First-principles data

At the r2SCAN+U level, rhombohedral MgMn$_{4}$O$_{8}$ in R$\bar{3}$m, no. 166 shows a maximum spin moment within an atomic sphere of 4.16 Bohr magnetons. According to r2SCAN+U, tetragonal BaCuFeCmO$_{5}$ in P4mm, no. 99 has a Bader partial charge averaged over Ba sites of 1.58 e, a Bader partial charge averaged over Cu sites of 1.10 e, a Bader partial charge averaged over Fe sites of 1.78 e, a mean net Bader charge per curium atom of 2.11 e and a Bader partial charge averaged over O sites of -1.31 e. At the r2SCAN shifted to the HSE06 gap level, KPdZrF7 in Pnna shows a long-wavelength refractive index of 1.57, a high-frequency dielectric constant ε$_{∞}$ of 2.46, a refractive index at 589 nm of 1.59, an optical birefringence (λ → ∞) of 0.061, a birefringence Δn at 589 nm of 0.070 and a reciprocal dispersive power of 42. At the r²SCAN level, MnRh4Sn2 in R-3m shows a maximum spin moment within an atomic sphere of 3.93 Bohr magnetons. At the r2SCAN shifted to the HSE06 gap+SOC level, rhombohedral Tl$_{2}$BiInCl$_{6}$ in R3, no. 146 shows a long-wavelength refractive index of 2.22, a high-frequency dielectric constant ε$_{∞}$ of 4.91, a refractive index at 589 nm of 2.53, an optical birefringence (λ → ∞) of 0.008, a birefringence Δn at 589 nm of 0.003 and a direct absorption onset at α = 1 μm⁻¹ of 2.15 eV. At the r²SCAN level, rhombohedral LaIr$_{12}$B$_{6}$ in R$\bar{3}$m, no. 166 shows a CIELAB lightness of 80, a redness (a*) of 1, a colour coordinate b* of 1 and a colour coordinate C* (CIELAB) of 1. At the r²SCAN level, trigonal Ti$_{2}$Ru$_{3}$Ga in P$\bar{3}$m1, no. 164 shows a 450 nm reflectance of 57 %, a 550 nm reflectance of 57 %, a 633 nm reflectance of 56 % and a 650 nm reflectance of 55 %. At the r²SCAN level, dolomite-type barium titanium borate shows a hole effective mass m$_{h}$* in the (001) plane of 1.7 m_0 and a hole effective mass along c of 19 m_0. According to r²SCAN, hexagonal Zr$_{2}$GaN in P6$_{3}$/mmc, no. 194 has a 2p-projected electron count per N site in the occupied bands of 4.0 and a centre of gravity of the occupied N 2p states with respect to the Fermi energy of -5.36 eV. At the r²SCAN level, rhombohedral Pt$_{3}$Cd$_{2}$Ga in R$\bar{3}$m, no. 166 shows a resistivity–mean free path product along the worst axis of 29.0 ×10⁻¹⁶ Ω m². According to r²SCAN, orthorhombic MoNi$_{2}$Pt in Pnma, no. 62 has an interband contribution to ε$_{2}$ at 0.5 eV of 47, an interband contribution to ε$_{2}$ at 0.75 eV of 48, an interband contribution to ε$_{2}$ at 1 eV of 57, an interband contribution to ε$_{2}$ at 1.25 eV of 43, an interband contribution to ε$_{2}$ at 1.5 eV of 44 and an interband contribution to ε$_{2}$ at 2 eV of 47. According to r²SCAN, hexagonal Ni$_{3}$Pt in P6$_{3}$/mmc, no. 194 has a Ni-projected spin moment magnitude from a calculation with spin-orbit coupling of 0.88 Bohr magnetons, a Pt-projected spin moment magnitude from a calculation with spin-orbit coupling of 0.38 Bohr magnetons and a total spin magnetic moment with spin-orbit coupling of 2.81 μB per formula unit.